| formula | symmetry | system | theory | remark | distance from the H atom to its nearest neighbour, Hf (charge -4) [Å] | displacement of the H atom from the lattice site (charge -4) [Å] |
|---|---|---|---|---|---|---|
| HfO2 | Pca21 | H on O's site, on the 4a site with 4 Hf + 3 O neighbours at a mean 2.33 Å | HSE06 | this charge state isn't settled | 1.94 | 1.51 |